First-principles data

Calculations on TaNbAs2 (space group Pc) with HISS yield a maximum zone-centre vibrational frequency of the computational cell of 303.5 cm^-1.

With MACE-MPA-0 (machine-learned potential), we obtain for Zr2HfSiO8 (space group I-4) a maximum zone-centre vibrational frequency of the computational cell of 773.1 cm^-1 and an energy of mixing ΔE_mix (reference states: ZrHfO4 and ZrSiO4, both in space group I41/a) of -0.268 meV atom⁻¹.

With PET-OMat-S (machine-learned potential), we obtain for In2BiSb3 (space group P-6m2) a maximum zone-centre vibrational frequency of the computational cell of 98.46 cm^-1.

With PET-OMat-S (machine-learned potential), we obtain for Yb2GdIn3 (space group P-3m1) a maximum zone-centre vibrational frequency of the computational cell of 135.8 cm^-1.

With PET-OMat-S+D3(BJ) (machine-learned potential), we obtain for CdHg6SeTe4S2 (space group Cm) a maximum zone-centre vibrational frequency of the computational cell of 255.0 cm^-1 and an energy of mixing ΔE_mix (reference states: CdHg6SeTe6 and CdHg6SeS6, both in space group Imm2) of 4.362 meV atom⁻¹.

With GGA-PBEsol, we obtain for Mg2Al3GaO8 (space group Cm) a maximum zone-centre vibrational frequency of the computational cell of 741.8 cm^-1, an energy of mixing ΔE_mix (reference states: MgAl2O4 and MgGa2O4, both in space group R3m) of 13.81 meV atom⁻¹ and an orientationally averaged effective hole mass (harmonic average) of 2.291 m0.

With SevenNet-l3i5 (machine-learned potential), we obtain for CsTaAsPO8 (space group Cm) a maximum zone-centre vibrational frequency of the computational cell of 1169 cm^-1.

Calculations on Si3Ge (space group Fmm2) with r²SCAN yield a maximum zone-centre vibrational frequency of the computational cell of 508.9 cm^-1 and a mixing energy relative to Si and Ge in the I4/mmm structure of 7.733 meV atom⁻¹.

Calculations on SnAgAuInBi (space group P3m1) with PET-MAD-S 1.6 (machine-learned potential) yield a maximum zone-centre vibrational frequency of the computational cell of 173.7 cm^-1.

With PET-MAD-S 1.6 (machine-learned potential), we obtain for CaAgAu3P2 (space group Amm2) a maximum zone-centre vibrational frequency of the computational cell of 305.4 cm^-1.

Calculations on MnSbO4 (space group P2/c) with r²SCAN yield a maximum zone-centre vibrational frequency of the computational cell of 732.1 cm^-1 and a largest local magnetic moment (spin contribution) of 3.463 μB.

Calculations on NaBa2Sr2Ta3O12 (space group Fmmm) with GGA-PBEsol yield a maximum zone-centre vibrational frequency of the computational cell of 840.3 cm^-1.

With MACE-MPA-0 (machine-learned potential), we obtain for Ca4Bi4O8IBrCl2 (space group Cm) a maximum zone-centre vibrational frequency of the computational cell of 548.0 cm^-1.

Calculations on Ca3ZnIn4N4 (space group I4mm) with PET-OMAD-S (machine-learned potential) yield a maximum zone-centre vibrational frequency of the computational cell of 647.1 cm^-1.

Calculations on Pd12TeSeS2 (space group Imm2) with MACE-MPA-0 (machine-learned potential) (remark: doubtful: it relaxed to a cell whose proportions differ from the given one's by over 8%) yield a maximum zone-centre vibrational frequency of the computational cell of 299.9 cm^-1.

With PET-OMAD-S (machine-learned potential), we obtain for Mg4SbAsN (space group Cmcm) a maximum zone-centre vibrational frequency of the computational cell of 528.2 cm^-1 and an energy of mixing ΔE_mix (reference states: Mg4Sb2N and Mg4As2N, both in space group I4/mmm) of 18.31 meV atom⁻¹.

With MACE-MPA-0 (machine-learned potential), we obtain for Sb4SiSe7S (space group R3m) a maximum zone-centre vibrational frequency of the computational cell of 378.6 cm^-1 and an energy of mixing ΔE_mix (reference states: Sb4SiSe8 and Sb4SiS8, both in space group F-43m) of -4.860 meV atom⁻¹.

With PET-OMat-S+D3(BJ) (machine-learned potential), we obtain for Zn3CdHg6S4Te6 (space group Pm) a maximum zone-centre vibrational frequency of the computational cell of 312.6 cm^-1.

With LDA, we obtain for TiGe2O6 (space group C222) a maximum zone-centre vibrational frequency of the computational cell of 1019 cm^-1.

Calculations on KCa2BiO5 (space group Immm) with GGA-PBEsol yield a maximum zone-centre vibrational frequency of the computational cell of 650.5 cm^-1.

Calculations on Zr4Ru3Rh (space group Amm2) with PET-OMAD-S (machine-learned potential) yield a maximum zone-centre vibrational frequency of the computational cell of 242.5 cm^-1.

With rigid-ion Morse (force field), we obtain for Mg2SnGeO6 (space group C2/m) a maximum zone-centre vibrational frequency of the computational cell of 828.0 cm^-1.

Calculations on VSn2O6 (space group C2/m) with GAM yield a maximum zone-centre vibrational frequency of the computational cell of 711.3 cm^-1, a largest local magnetic moment (spin contribution) of 1.139 μB and an energy of mixing ΔE_mix (reference states: SnO2 and VO2, both in space group C2/m) of 56.06 meV atom⁻¹.

With SevenNet-l3i5 (machine-learned potential), we obtain for BaCaAg2TeSF2 (space group Imm2) a maximum zone-centre vibrational frequency of the computational cell of 288.7 cm^-1.

Calculations on Fe4GaSn2Ge (space group I4mm) with MACE-MPA-0 (machine-learned potential) yield a maximum zone-centre vibrational frequency of the computational cell of 215.9 cm^-1 and an energy of mixing ΔE_mix (reference states: Fe4Ga3Ge and Fe4Sn3Ge, both in space group P4/mmm) of 11.51 meV atom⁻¹.

Calculations on LaYBiSc3O9 (space group Cm) with SevenNet-0+D3(BJ) (machine-learned potential) yield a maximum zone-centre vibrational frequency of the computational cell of 621.6 cm^-1 and an energy of mixing ΔE_mix (reference states: LaY2Sc3O9 and LaBi2Sc3O9, both in space group Cm) of -1.943 meV atom⁻¹.

Calculations on Pt4SeS3O16 (space group Imm2) with SevenNet-0 (machine-learned potential) (remark: doubtful: it relaxed to a cell whose proportions differ from the given one's by over 8%) yield a maximum zone-centre vibrational frequency of the computational cell of 988.0 cm^-1 and an energy of mixing ΔE_mix (reference states: PtSeO4 and PtSO4, both in space group Cmcm) of -1.211 meV atom⁻¹.

With PET-MAD-S 1.6 (machine-learned potential), we obtain for La4ZnCdAs8 (space group I-42m) a maximum zone-centre vibrational frequency of the computational cell of 204.8 cm^-1.

With EAM (force field), we obtain for Pt8CuAg3 (space group P-4m2) a maximum zone-centre vibrational frequency of the computational cell of 220.4 cm^-1.

Calculations on Ac4Cu2Ag2O4SeS3 (space group Fmm2) with MACE-MPA-0 (machine-learned potential) yield a maximum zone-centre vibrational frequency of the computational cell of 487.8 cm^-1 and an energy of mixing ΔE_mix (reference states: Ac4Cu4O4SeS3 and Ac4Ag4O4SeS3, both in space group I4mm) of 18.80 meV atom⁻¹.

Calculations on Ba2Ir2SO3 (space group Pm) with MACE-MPA-0 (machine-learned potential) yield a maximum zone-centre vibrational frequency of the computational cell of 454.0 cm^-1.

Calculations on antifluorite Li2Te with GGA-PBEsol yield a maximum zone-centre vibrational frequency of the computational cell of 399.8 cm^-1.